Relaxed structures from a DFT study of the ligand transfer O* + SOF2 → O-SOF* + F*, which hands F to a top Mo atom (originally bonded to 6 O) on bare α-MoO3(010)

They can include metastable forms and reference structures, such as a clean host or a free molecule. Learned potentials proposed many of the starting structures, and made any amorphous part.

A slab (F2Mo18O55S), relaxed in r2SCAN+rVV10 with the first 27 atoms held:
76
Lattice="11.0355 0 0 0 11.7096 0 0 0 22.5" pbc="T T F"
O 2.753 3.767 6
O 6.432 3.767 6
O 10.111 3.767 6
O 2.753 7.671 6
O 6.432 7.671 6
O 10.111 7.671 6
O 2.753 11.574 6
O 6.432 11.574 6
O 10.111 11.574 6
Mo 2.754 3.602 7.657
Mo 6.432 3.602 7.657
Mo 10.111 3.602 7.657
Mo 2.754 7.505 7.657
Mo 6.432 7.505 7.657
Mo 10.111 7.505 7.657
Mo 2.754 11.409 7.657
Mo 6.432 11.409 7.657
Mo 10.111 11.409 7.657
O 2.754 1.868 7.876
O 6.432 1.868 7.876
O 10.111 1.868 7.876
O 2.754 5.771 7.876
O 6.432 5.771 7.876
O 10.111 5.771 7.876
O 2.754 9.674 7.876
O 6.432 9.674 7.876
O 10.111 9.674 7.876
O 0.917 3.892 8.188
O 4.59 3.89 8.183
O 8.272 3.895 8.177
O 0.914 7.799 8.178
O 4.593 7.8 8.176
O 8.272 7.799 8.179
O 0.917 11.704 8.188
O 4.59 11.704 8.185
O 8.272 11.702 8.174
O 6.435 3.891 10.037
O 10.11 3.891 10.029
O 2.752 7.792 10.039
O 6.434 7.79 10.042
O 10.11 7.793 10.041
O 6.436 11.697 10.029
O 10.108 11.694 10.029
O 2.751 3.886 10.085
O 2.753 11.701 10.065
O 0.904 2.012 10.341
O 8.274 2.016 10.302
O 0.915 5.922 10.289
O 4.589 5.919 10.28
O 8.273 5.919 10.309
O 0.914 9.821 10.297
O 4.593 9.816 10.296
O 8.271 9.822 10.306
O 4.6 2.017 10.355
Mo 0.909 0.275 10.562
Mo 4.6 0.276 10.569
Mo 8.271 0.282 10.554
Mo 0.908 4.193 10.565
Mo 4.6 4.191 10.575
Mo 8.272 4.185 10.557
Mo 0.914 8.088 10.556
Mo 4.593 8.084 10.556
Mo 8.271 8.088 10.561
O 0.863 0.094 12.222
O 4.65 0.08 12.22
O 8.276 0.136 12.214
O 8.279 4.033 12.216
O 0.844 4.082 12.228
O 4.66 4.103 12.235
O 0.915 7.941 12.215
O 4.591 7.936 12.215
O 8.273 7.943 12.22
F 2.768 2.111 12.8
S 2.084 1.998 14.272
F 2.728 3.379 14.746
O 2.788 0.966 14.947

A slab (F2Mo18O55S), relaxed in r2SCAN+rVV10 with the first 27 atoms held:
76
Lattice="11.0355 0 0 0 11.7096 0 0 0 22.5" pbc="T T F"
O 2.753 3.767 6
O 6.432 3.767 6
O 10.111 3.767 6
O 2.753 7.671 6
O 6.432 7.671 6
O 10.111 7.671 6
O 2.753 11.574 6
O 6.432 11.574 6
O 10.111 11.574 6
Mo 2.754 3.602 7.657
Mo 6.432 3.602 7.657
Mo 10.111 3.602 7.657
Mo 2.754 7.505 7.657
Mo 6.432 7.505 7.657
Mo 10.111 7.505 7.657
Mo 2.754 11.409 7.657
Mo 6.432 11.409 7.657
Mo 10.111 11.409 7.657
O 2.754 1.868 7.876
O 6.432 1.868 7.876
O 10.111 1.868 7.876
O 2.754 5.771 7.876
O 6.432 5.771 7.876
O 10.111 5.771 7.876
O 2.754 9.674 7.876
O 6.432 9.674 7.876
O 10.111 9.674 7.876
O 0.918 3.89 8.184
O 4.59 3.892 8.188
O 8.271 3.895 8.176
O 0.914 7.8 8.176
O 4.593 7.8 8.178
O 8.271 7.799 8.179
O 0.917 11.704 8.185
O 4.591 11.704 8.187
O 8.271 11.702 8.174
O 6.433 3.891 10.028
O 10.107 3.89 10.034
O 2.755 7.791 10.038
O 6.433 7.793 10.041
O 10.109 7.79 10.041
O 6.434 11.694 10.029
O 10.107 11.697 10.029
O 2.756 3.887 10.082
O 2.755 11.701 10.062
O 4.603 2.013 10.339
O 8.269 2.015 10.302
O 0.917 5.92 10.277
O 4.593 5.921 10.287
O 8.27 5.919 10.309
O 0.915 9.815 10.295
O 4.594 9.82 10.298
O 8.271 9.823 10.306
O 0.908 2.017 10.353
Mo 0.908 0.276 10.567
Mo 4.599 0.276 10.561
Mo 8.271 0.282 10.555
Mo 0.907 4.191 10.57
Mo 4.6 4.193 10.563
Mo 8.271 4.184 10.556
Mo 0.915 8.083 10.555
Mo 4.593 8.087 10.556
Mo 8.272 8.089 10.561
O 0.859 0.08 12.219
O 4.643 0.094 12.221
O 8.267 0.137 12.214
O 8.265 4.032 12.215
O 0.847 4.102 12.23
O 4.663 4.081 12.227
O 0.916 7.936 12.215
O 4.593 7.939 12.215
O 8.271 7.943 12.22
F 2.74 2.11 12.797
S 3.423 1.991 14.269
F 2.777 3.369 14.748
O 2.718 0.955 14.938

A slab (F2Mo18O55S), relaxed in r2SCAN+rVV10 with the first 27 atoms held:
76
Lattice="11.0355 0 0 0 11.7096 0 0 0 22.5" pbc="T T F"
O 2.753 3.767 6
O 6.432 3.767 6
O 10.111 3.767 6
O 2.753 7.671 6
O 6.432 7.671 6
O 10.111 7.671 6
O 2.753 11.574 6
O 6.432 11.574 6
O 10.111 11.574 6
Mo 2.754 3.602 7.657
Mo 6.432 3.602 7.657
Mo 10.111 3.602 7.657
Mo 2.754 7.505 7.657
Mo 6.432 7.505 7.657
Mo 10.111 7.505 7.657
Mo 2.754 11.409 7.657
Mo 6.432 11.409 7.657
Mo 10.111 11.409 7.657
O 2.754 1.868 7.876
O 6.432 1.868 7.876
O 10.111 1.868 7.876
O 2.754 5.771 7.876
O 6.432 5.771 7.876
O 10.111 5.771 7.876
O 2.754 9.674 7.876
O 6.432 9.674 7.876
O 10.111 9.674 7.876
O 0.921 11.678 8.053
O 4.61 0.034 8.231
O 8.257 0.003 8.167
O 0.917 3.876 8.211
O 4.592 3.882 8.204
O 8.272 3.894 8.183
O 0.915 7.809 8.206
O 4.587 7.799 8.184
O 8.27 7.79 8.18
O 2.864 0 9.942
O 6.414 11.688 9.907
O 6.417 3.942 10.036
O 10.118 7.815 10.036
O 10.035 11.684 10.042
O 10.124 3.844 10.073
O 2.763 3.864 10.05
O 6.422 7.756 10.054
O 2.724 7.884 10.062
O 8.214 2.044 10.312
O 0.926 5.905 10.334
O 8.306 5.907 10.299
O 4.529 5.961 10.276
O 4.641 9.822 10.326
O 8.228 9.802 10.299
Mo 4.531 0.265 10.398
O 4.636 1.992 10.438
Mo 8.2 0.299 10.517
O 1.003 1.874 10.539
Mo 4.587 4.237 10.544
O 0.813 9.935 10.523
Mo 0.921 4.186 10.581
Mo 8.279 4.175 10.57
Mo 4.59 8.092 10.575
Mo 8.264 8.078 10.56
Mo 0.893 8.178 10.581
Mo 0.576 0.319 11.191
O 8.012 0.099 12.165
O 0.93 4.046 12.243
O 8.25 4.048 12.231
O 4.614 4.104 12.207
O 0.881 7.881 12.218
O 4.584 7.939 12.233
O 8.281 7.937 12.221
O 4.73 11.698 12.234
F 1.95 11.402 12.283
O 10.645 0.704 12.489
S 5.053 1.05 13.482
F 3.574 1.681 13.479
O 5.152 0.244 14.65

A slab (F2Mo18O55S), relaxed in r2SCAN+rVV10 with the first 27 atoms held:
76
Lattice="11.0355 0 0 0 11.7096 0 0 0 22.5" pbc="T T F"
O 2.753 3.767 6
O 6.432 3.767 6
O 10.111 3.767 6
O 2.753 7.671 6
O 6.432 7.671 6
O 10.111 7.671 6
O 2.753 11.574 6
O 6.432 11.574 6
O 10.111 11.574 6
Mo 2.754 3.602 7.657
Mo 6.432 3.602 7.657
Mo 10.111 3.602 7.657
Mo 2.754 7.505 7.657
Mo 6.432 7.505 7.657
Mo 10.111 7.505 7.657
Mo 2.754 11.409 7.657
Mo 6.432 11.409 7.657
Mo 10.111 11.409 7.657
O 2.754 1.868 7.876
O 6.432 1.868 7.876
O 10.111 1.868 7.876
O 2.754 5.771 7.876
O 6.432 5.771 7.876
O 10.111 5.771 7.876
O 2.754 9.674 7.876
O 6.432 9.674 7.876
O 10.111 9.674 7.876
O 0.908 11.678 8.054
O 4.607 0.003 8.167
O 8.254 0.034 8.231
O 0.912 3.877 8.211
O 4.593 3.893 8.183
O 8.272 3.882 8.204
O 0.914 7.809 8.204
O 4.595 7.79 8.181
O 8.277 7.799 8.184
O 10 0.001 9.942
O 6.451 11.688 9.907
O 6.447 3.943 10.036
O 2.746 7.813 10.038
O 2.83 11.685 10.045
O 2.74 3.842 10.075
O 10.102 3.862 10.053
O 6.442 7.756 10.055
O 10.142 7.883 10.064
O 4.651 2.045 10.313
O 0.903 5.905 10.342
O 4.559 5.907 10.3
O 8.335 5.961 10.275
O 4.637 9.802 10.3
O 8.224 9.823 10.327
Mo 8.333 0.266 10.398
O 8.227 1.993 10.439
Mo 4.664 0.3 10.518
O 0.827 1.874 10.545
Mo 8.277 4.237 10.544
O 1.016 9.936 10.526
Mo 0.907 4.185 10.585
Mo 4.585 4.175 10.571
Mo 4.6 8.079 10.561
Mo 8.275 8.092 10.575
Mo 0.936 8.179 10.585
Mo 1.253 0.317 11.195
O 4.852 0.1 12.166
O 4.615 4.049 12.231
O 0.898 4.05 12.247
O 8.249 4.106 12.207
O 0.948 7.886 12.223
O 4.584 7.936 12.221
O 8.28 7.938 12.233
O 8.136 11.698 12.235
F 10.913 11.4 12.285
O 2.219 0.698 12.495
S 7.825 1.051 13.485
F 9.301 1.689 13.462
O 7.744 0.247 14.655

A slab (F2Mo18O55S), relaxed in r2SCAN+rVV10 with the first 27 atoms held:
76
Lattice="11.0355 0 0 0 11.7096 0 0 0 22.5" pbc="T T F"
O 2.753 3.767 6
O 6.432 3.767 6
O 10.111 3.767 6
O 2.753 7.671 6
O 6.432 7.671 6
O 10.111 7.671 6
O 2.753 11.574 6
O 6.432 11.574 6
O 10.111 11.574 6
Mo 2.754 3.602 7.657
Mo 6.432 3.602 7.657
Mo 10.111 3.602 7.657
Mo 2.754 7.505 7.657
Mo 6.432 7.505 7.657
Mo 10.111 7.505 7.657
Mo 2.754 11.409 7.657
Mo 6.432 11.409 7.657
Mo 10.111 11.409 7.657
O 2.754 1.868 7.876
O 6.432 1.868 7.876
O 10.111 1.868 7.876
O 2.754 5.771 7.876
O 6.432 5.771 7.876
O 10.111 5.771 7.876
O 2.754 9.674 7.876
O 6.432 9.674 7.876
O 10.111 9.674 7.876
O 0.922 11.676 8.053
O 4.611 0.026 8.242
O 8.255 0.003 8.169
O 0.915 3.878 8.205
O 4.593 3.89 8.191
O 8.271 3.893 8.182
O 0.916 7.811 8.206
O 4.587 7.803 8.193
O 8.27 7.79 8.177
O 2.87 11.691 9.949
O 6.412 11.686 9.916
O 2.752 3.872 10.036
O 6.423 3.94 10.039
O 6.423 7.75 10.042
O 10.119 7.823 10.041
O 10.036 11.678 10.035
O 10.122 3.847 10.066
O 2.726 7.886 10.067
O 4.616 2.019 10.328
O 8.219 2.042 10.332
O 0.921 5.915 10.335
O 4.532 5.942 10.269
O 8.309 5.912 10.297
O 8.223 9.796 10.282
Mo 4.533 0.293 10.393
O 4.653 9.814 10.405
Mo 8.205 0.295 10.517
O 0.999 1.88 10.517
Mo 4.583 4.215 10.537
O 0.819 9.939 10.544
Mo 0.918 4.194 10.572
Mo 8.278 4.179 10.572
Mo 4.592 8.071 10.575
Mo 8.262 8.076 10.557
Mo 0.894 8.18 10.589
Mo 0.576 0.332 11.186
O 4.726 0.126 12.23
O 8.034 0.063 12.162
O 0.93 4.052 12.234
O 4.588 4.062 12.197
O 8.26 4.063 12.232
O 0.882 7.873 12.224
O 4.608 7.854 12.229
O 8.261 7.948 12.221
F 1.958 11.458 12.288
O 10.639 0.728 12.476
S 5.193 10.724 13.387
O 4.002 10.279 14.027
F 5.813 0.148 14.32

A slab (F2Mo18O55S), relaxed in r2SCAN+rVV10 with the first 27 atoms held:
76
Lattice="11.0355 0 0 0 11.7096 0 0 0 22.5" pbc="T T F"
O 2.753 3.767 6
O 6.432 3.767 6
O 10.111 3.767 6
O 2.753 7.671 6
O 6.432 7.671 6
O 10.111 7.671 6
O 2.753 11.574 6
O 6.432 11.574 6
O 10.111 11.574 6
Mo 2.754 3.602 7.657
Mo 6.432 3.602 7.657
Mo 10.111 3.602 7.657
Mo 2.754 7.505 7.657
Mo 6.432 7.505 7.657
Mo 10.111 7.505 7.657
Mo 2.754 11.409 7.657
Mo 6.432 11.409 7.657
Mo 10.111 11.409 7.657
O 2.754 1.868 7.876
O 6.432 1.868 7.876
O 10.111 1.868 7.876
O 2.754 5.771 7.876
O 6.432 5.771 7.876
O 10.111 5.771 7.876
O 2.754 9.674 7.876
O 6.432 9.674 7.876
O 10.111 9.674 7.876
O 4.583 11.68 8.132
O 0.911 3.847 8.204
O 4.583 3.879 8.172
O 8.283 3.875 8.183
O 0.913 7.8 8.19
O 4.585 7.788 8.164
O 8.276 7.788 8.161
O 8.295 11.684 8.161
O 0.908 11.672 8.348
O 2.704 0.078 9.887
O 6.434 0.025 9.999
O 10.194 0.027 10.022
O 6.425 3.884 10.027
O 2.75 7.816 10.049
O 6.423 7.847 10.019
O 2.693 3.816 10.096
O 10.172 3.84 10.143
O 10.099 7.779 10.05
O 0.927 5.871 10.203
O 4.577 1.964 10.317
O 8.298 1.959 10.349
O 4.561 5.848 10.338
O 8.283 5.851 10.311
O 0.848 9.716 10.318
O 4.557 9.823 10.323
O 8.307 9.801 10.314
Mo 0.968 11.427 10.532
Mo 8.269 0.15 10.573
Mo 4.61 0.162 10.577
Mo 4.593 4.057 10.594
Mo 8.251 4.066 10.595
Mo 0.905 7.72 10.564
Mo 4.584 7.999 10.572
Mo 8.262 7.982 10.569
Mo 0.925 4.129 10.683
O 0.929 1.888 11.342
F 2.049 11.116 12.044
O 8.157 0.037 12.225
O 4.687 0.088 12.231
O 0.918 7.777 12.222
O 4.596 7.895 12.229
O 8.251 7.88 12.228
O 4.622 3.966 12.254
O 8.155 4.021 12.254
O 0.946 4.361 12.331
O 10.889 0.124 12.439
S 0.349 1.483 12.693
F 10.096 2.327 12.795
O 1.136 1.757 13.82

A slab (F2Mo18O55S), relaxed in r2SCAN+rVV10 with the first 27 atoms held:
76
Lattice="11.0355 0 0 0 11.7096 0 0 0 22.5" pbc="T T F"
O 2.753 3.767 6
O 6.432 3.767 6
O 10.111 3.767 6
O 2.753 7.671 6
O 6.432 7.671 6
O 10.111 7.671 6
O 2.753 11.574 6
O 6.432 11.574 6
O 10.111 11.574 6
Mo 2.754 3.602 7.657
Mo 6.432 3.602 7.657
Mo 10.111 3.602 7.657
Mo 2.754 7.505 7.657
Mo 6.432 7.505 7.657
Mo 10.111 7.505 7.657
Mo 2.754 11.409 7.657
Mo 6.432 11.409 7.657
Mo 10.111 11.409 7.657
O 2.754 1.868 7.876
O 6.432 1.868 7.876
O 10.111 1.868 7.876
O 2.754 5.771 7.876
O 6.432 5.771 7.876
O 10.111 5.771 7.876
O 2.754 9.674 7.876
O 6.432 9.674 7.876
O 10.111 9.674 7.876
O 4.592 11.706 8.144
O 0.906 0.002 8.247
O 0.916 3.895 8.202
O 4.595 3.898 8.176
O 8.275 3.893 8.184
O 0.914 7.796 8.186
O 4.591 7.795 8.182
O 8.273 7.792 8.181
O 8.274 11.705 8.168
O 2.764 11.708 9.927
O 2.751 3.911 10.03
O 10.135 3.854 10.025
O 2.74 7.812 10.049
O 6.437 7.772 10.046
O 10.118 7.803 10.041
O 6.416 11.707 9.976
O 10.096 11.674 9.975
O 6.446 3.899 10.06
O 1.044 1.907 10.277
O 4.591 2.045 10.29
O 8.28 2.009 10.324
O 4.589 5.916 10.308
O 8.309 5.904 10.313
O 4.61 9.813 10.288
O 8.267 9.813 10.291
O 0.89 9.862 10.292
O 0.908 5.949 10.366
Mo 4.538 0.298 10.51
Mo 8.222 0.271 10.544
Mo 0.921 4.214 10.526
Mo 0.851 0.245 10.643
Mo 4.599 4.18 10.569
Mo 8.286 4.17 10.565
Mo 0.909 8.12 10.561
Mo 4.593 8.088 10.56
Mo 8.268 8.083 10.558
F 1.848 11.435 12.12
O 4.555 0.13 12.164
O 8.093 0.081 12.192
O 10.731 0.718 12.165
O 0.896 3.967 12.173
O 4.587 4.045 12.227
O 8.31 4.025 12.224
O 8.273 7.946 12.218
O 0.903 7.998 12.22
O 4.592 7.953 12.22
S 10.913 0.987 13.748
O 1.155 1.577 14.009
F 0.006 11.137 14.165
